Task: estimate the DFT-r2SCAN result for ordered Ba0.5Sr0.5CuGa (P-3m1) (on the lattice of BaSrPd2Ga2) (remark: doubtful).
Answer: intraband plasma frequency ω_p (E ∥ c) 3.363 eV

Task: estimate the DD-RSH-CAM result for Pb6S3SeTe2 (C2/m) (+1.8% shear strain between [010] and [100]).
Answer: computed band-gap energy 0.64 eV

Q: What does AM05 give for cubic CsK2Sb (-3% biaxial strain in the (001) plane, other dimensions held)?
A: The computed direct band gap is 1.160 eV.
Measurements on CsK2Sb (cubic, AlCu2Mn type, Fm-3m) find a band gap of 1.0 eV (p-type).

Task: estimate the TPSS result for Zn2Cu (P4/nmm).
Answer: density of electronic states g(E) within roughly 0.2 eV on either side of the Fermi level 0.214 states/eV per atom

Task: estimate the MN15 result for double perovskite Ba2ScNbO6.
Answer: computed band-gap energy 6.05 eV

Q: What does DFT-HSE06 give for Ru2PtCu2Al3 (Cmm2)?
A: The computed band-gap energy is 0.00 eV.

Task: estimate the DFT-HSE06 result for CuBiZrS4 (Imma).
Answer: computed direct band gap 1.171 eV

Q: What does DFT (LDA) give for MoFeCoSi (F-43m)?
A: The magnetization M is 0.62 μB per atom.

Q: What does r2SCAN+D3(BJ) give for HfSn2Te6 (P-3m1) (+2% biaxial strain in the (0001) plane)?
A: The volume is 32.7 A^3/atom.

Task: estimate the DFT-HSE06 result for ScB4N5 (I-4m2) (on the lattice of AlB4N5).
Answer: computed band-gap energy 1.22 eV

Task: estimate the PBEsol+SOC result for Zn4SeTe3 (P4/mmm).
Answer: density of electronic states g(E) within roughly 0.2 eV on either side of the Fermi level 0.434 states/eV per atom

Q: What does DFT-r2SCAN give for ZrPd2Mg (Fm-3m)?
A: The heat of formation is -0.71 eV atom⁻¹.

Q: What does BEEF-vdW give for CoCuAl (I4mm) (-3.6% uniaxial strain along [110], other dimensions held)?
A: The density of electronic states g(E) within roughly 0.2 eV on either side of the Fermi level is 0.492 states/eV per atom, the average v_F is 3.926 10⁵ m/s, the direction-averaged ω_p is 4.508 eV, the product of resistivity and electron mean free path, averaged over directions is 11.33 10⁻¹⁶ Ω m², the E_strain is 14.94 meV atom⁻¹ and the axial stress under uniaxial loading (tensile positive) is -11.27 GPa.

Task: estimate the PBEsol+D3(BJ) result for Cu3N (Pm-3m) (+2.25% biaxial strain in the (001) plane, other dimensions held).
Answer: E_strain 14.73 meV atom⁻¹ and mean in-plane stress σ_∥ (positive = tensile) 7.792 GPa

Task: estimate the optB88-vdW result for ScAg2Ga (P4/mmm).
Answer: heat of formation -0.22 eV atom⁻¹

Task: estimate the AM05 result for LaRu2GeSi (I4mm).
Answer: computed band-gap energy 0.00 eV

Q: What does DFT-HSE06 give for YAsTe (P4/nmm) (at 3 GPa)?
A: The lowest zone-center optical phonon frequency (negative if imaginary) is -128.8 1/cm.

Q: What does DFT-r2SCAN give for CuGaC4N4 (P-43m) (+0.75% uniaxial strain along [111])?
A: The E_strain is 0.056 meV atom⁻¹ and the axial stress under uniaxial loading (tensile positive) is 0.125 GPa.

Q: What does DFT-HSE06 give for NaBHfO4 (I-4)?
A: The ρ_calc is 4.766 g/cm^3, the average distance from each atom to its closest neighbor is 1.671 Å, the a-axis lattice constant is 5.065 Å, the c lattice constant is 7.504 Å and the mean distance between the hafnium site and the 4 closest atoms is 1.946 Å.

Q: What does DFT-PBEsol give for Fr2PdH6 (Fm-3m) (at 2 GPa) (remark: without LO-TO splitting)?
A: The maximum zone-center phonon frequency (no LO-TO splitting) is 1966 1/cm.

Task: estimate the DFT-PBEsol result for ordered Mg0.2Hg0.6Zn0.2Te (R3m).
Answer: lowest zone-center optical phonon frequency (negative if imaginary) 16.92 1/cm

Q: What does PET-MAD-S 1.6 (machine-learned potential) give for CsAgSe (P4/nmm) (remark: without LO-TO splitting)?
A: The maximum zone-center phonon frequency (no LO-TO splitting) is 130 1/cm.

Q: What does DFT-HSE06 give for AgInSn2 (Pmm2) (remark: doubtful: it relaxed to a cell whose proportions differ from the given one's by over 8%; without LO-TO splitting)?
A: The maximum zone-center phonon frequency (no LO-TO splitting) is 103 1/cm.

Task: estimate the DFT (LDA) result for InNiSn (F-43m).
Answer: heat of formation -0.24 eV atom⁻¹

Q: What does DFT-PBEsol give for InGa5P3Bi3 (P3m1)?
A: The heat of formation is -0.01 eV atom⁻¹.

Task: estimate the TPSS result for Ir2GeSb (Pmc21) (remark: doubtful: it includes the strain energy of another functional's geometry).
Answer: heat of formation -0.26 eV atom⁻¹

Task: estimate the r2SCAN+D3(BJ) result for NaLiH4O2BrI (Pm) (at 8 GPa).
Answer: volume 12.2 A^3/atom

Q: What does DFT-HSE06 give for Sc2RuAl (Fm-3m)?
A: The density of electronic states g(E) within roughly 0.2 eV on either side of the Fermi level is 0.468 states/eV per atom and the average v_F is 5.197 10⁵ m/s.

Q: What does DFT-r2SCAN give for WRuIr2 (I4/mmm)?
A: The resistivity–mean free path product in the basal plane is 9.807 10⁻¹⁶ Ω m² and the ρλ figure of merit for c-axis transport is 7.006 10⁻¹⁶ Ω m².

Q: What does PET-MAD-S 1.6 (machine-learned potential) give for Ga2AlSbAs2 (C222)?
A: The bulk elastic modulus is 65 GPa.

Task: estimate the PET-MAD-S 1.6 (machine-learned potential) result for TiRhGe (P-62m).
Answer: Voigt–Reuss–Hill shear modulus 61.95 GPa, Hill Young's modulus E_H 165.5 GPa, C11 266.6 GPa, C12 119.5 GPa, C13 135.4 GPa and C33 205.9 GPa

Q: What does DFT-r2SCAN give for LaBiAl2O6 (Imm2) (+1.5% uniaxial strain along [100])?
A: The computed direct band gap is 4.048 eV.